DFT results

## amorphous HfO2 with 6.7 F per nm², reaction F* + MoO2Cl2 → MoO2FCl2* (bound by one of its O in the place of that F), 1.19 nm² cell, gas at 10 Pa
transition-state theory on optB88-vdW//r²SCAN+rVV10 results
remark: r2SCAN+rVV10 missed its lab check on sticking probabilities; a lower path may exist; includes a rearrangement of the surface; one patch of a glass that a learned potential made; the product can fall back, so it assumes a further step that takes 1 s; the slab has a lower form; with estimated vibrations
log10 of the net rate per site in s⁻¹, ignoring competing reactions (150 °C): -5.0
log10 of the net rate per site in s⁻¹, ignoring competing reactions (250 °C): -6.1
log10 of the net rate per site in s⁻¹, ignoring competing reactions (350 °C): -7.3
log10 of the net rate per site in s⁻¹, ignoring competing reactions (450 °C): -8.1

## W(110) with a (2×1) overlayer of 0.5 ML O in threefold hollow sites, reaction [C6H6N]* + HfCl4 → Cl* + [C6H6N]HfCl3* at a full inhibitor layer of aniline (bound by aniline → C6H6N* + ½ H2; 3.5 per nm²), less one molecule per cell,, 1.70 nm² cell, gas at 10 Pa
transition-state theory on optB88-vdW//r²SCAN+rVV10 results
remark: not checked against measurements; from a constrained structure, not a true saddle; other bonds change too; the product can fall back, so it assumes a further step that takes 1 s; with estimated vibrations
log10 of the net rate per site in s⁻¹, ignoring competing reactions (150 °C): 4.0
log10 of the net rate per site in s⁻¹, ignoring competing reactions (250 °C): 1.3
log10 of the net rate per site in s⁻¹, ignoring competing reactions (350 °C): -1.1

## TiN (100), bare, reaction MoCl5 → MoCl4* + Cl* at a full inhibitor layer of methanesulfonic acid (bound by MeSO3H → CH3SO3* + ½ H2; 5.6 per nm²), 1.78 nm² cell
rev-vdW-DF2//r²SCAN+rVV10 results
remark: not checked against measurements; from a constrained structure, not a true saddle
transition-state energy (relative to the separated reactants): 3.72 eV
shift of the transition-state energy by the inhibitor (inhibited less uninhibited surface, each at its best site): 8.55 eV

## amorphous SiO$_{2}$ with 4.1 OH per 100 Å² of surface, reaction [C6H5O3P]H* + MoO2Cl2 → [C6H5O3P]MoO2Cl* + HCl at a full inhibitor layer of phenylphosphonic acid (bound by PhPO3H2 + OH* → PC6H6O3* + H2O; 3.4 per nm²), less one molecule per cell,, 1.45 nm² cell
rev-vdW-DF2//r²SCAN+rVV10 results
remark: not checked against measurements; a chelated product may be lower; one patch of a glass that a learned potential made; the slab has a lower form
reaction energy (from the separated reactants to the adsorbed products): -0.41 eV
reaction energy (from the separated reactants to the separated products): -0.10 eV

## Cu (111), bare, reaction [C2H3O2]* + Hf(OiPr)4 → OiPr* + [C2H3O2]Hf(OiPr)3* (Hf(OiPr)4 = tetraisopropoxohafnium) at a full inhibitor layer of acetic acid (bound by AcOH → C2H3O2* + ½ H2; 6.7 per nm²), 1.48 nm² cell
r²SCAN+rVV10 results
remark: not checked against measurements; a lower path may exist
transition-state energy (relative to the separated reactants): 1.79 eV
activation barrier (from the adsorbed state): 2.61 eV

## Ru(0001), with a quarter layer of O in hcp hollows (2×2), MoCl5 adsorbed on a full inhibitor layer of aniline (bound by aniline → C6H6N* + ½ H2; 4.0 per nm²), less one molecule per cell,, 1.76 nm² cell, gas at 10 Pa
transition-state theory on rev-vdW-DF2//r²SCAN+rVV10 results
remark: not checked against measurements; with estimated vibrations
log10 of the equilibrium fractional coverage by the intact molecule, ignoring reactions (400 °C): 0.0